Computed values

- cubic Mg6S8Zr (Fm-3m): r2SCAN theoretical energy band gap 2.39 eV
- monoclinic Ba2Cu5Si4 (C2/m), (001) surface: r2SCAN (remark: on (001), N next to Cu, H to Ba and Si) ΔE‡_diss(NH3*, r²SCAN) 0.87 eV, NH3 dissociation barrier starting from the gas-phase molecule at the r2SCAN level 0.19 eV, r2SCAN saddle-point energy for NH3 dissociation 0.192 eV
- orthorhombic HfMgSc2 (Pmmn): r2SCAN maximum on-site magnetic moment 0.59 Bohr magnetons, saturation magnetization 0.27 T, modulus of the electron spin polarization P(EF) 42 %, FM stabilisation energy against the most favourable competing order 7 meV per magnetic atom
- Hf4AgZn (P4/mmm): r2SCAN volume per atom 20.0 Å^3/atom
- rhombohedral Ho3O6Rh (R-3), (21-31) surface: r2SCAN specific surface energy 1.50 J m-2
- monoclinic CRe2Si2Th2 (C2/m): r2SCAN volume per atom 18.5 Å^3/atom
- orthorhombic AuLa2Rh2 (Cmmm): r2SCAN magnetization M 0.00 μ_B/atom
- L10 NiPt (P4/mmm): r²SCAN, for its lowest face γs 1.77 J m-2, workfunction ϕ 4.99 eV
- CdZn3Se4 (I-42m): r²SCAN+rVV10 Eb (hydrogenic donor) 18.5 meV, hydrogenic donor radius 40.7 Å, static relative permittivity εr screening a point charge 9.5
- tetragonal Cl4K2Mg (I4/mmm): r²SCAN+rVV10 magnetization M 0.00 μ_B/atom
- orthorhombic S2TeY4 (Cmcm): r2SCAN rigidity modulus 19 GPa, elastic modulus 54 GPa
- orthorhombic Nb2Ta3Ti (Cmmm), (110) surface: r2SCAN specific surface energy 2.33 J m-2
- Mg3ZnO4 (Pm-3m), ion: Mn2+, site: Zn: r²SCAN+U, scaled to measurement Mn²⁺ luminescence energy from r2SCAN+U 1.659 eV
- tetragonal Cu2S (P4_32_12): HSE06 formation enthalpy -0.28 eV/atom; vs observed: Cu2S (P21/c): formation enthalpy -19 kcal/mol (crystalline, from alpha sulfur)
- rhombohedral BiCd3O6 (R-3): r2SCAN B0 113 GPa
- orthorhombic ClO48Rh16W7 (Fmmm): r2SCAN formation enthalpy -1.36 eV/atom
- cubic AuSn2 (Pa-3): r²SCAN+rVV10 magnetization M 0.00 μ_B/atom
- orthorhombic Ca2O4Zr (Pbca): r2SCAN volume per atom 13.9 Å^3/atom
- triclinic N16RhY7Zr8 (P-1): r2SCAN B0 214 GPa
- tetragonal CuMg2Zr (P4/mmm): r2SCAN maximum on-site magnetic moment 0.43 Bohr magnetons, saturation magnetization 0.00 T, modulus of the electron spin polarization P(EF) 0.00 %, FM stabilisation energy against the most favourable competing order -7 meV per magnetic atom
- rhombohedral Gd3O12Y5 (R-3): r2SCAN B0 146 GPa
- TeS4O14 (P21/c): r²SCAN+rVV10 magnetization M 0.00 μ_B/atom
- YNi3 (R-3m): r2SCAN rigidity modulus 60 GPa, elastic modulus 157 GPa
- triclinic C16CrLu7Nb8 (P-1): PBEsol formation enthalpy -0.52 eV/atom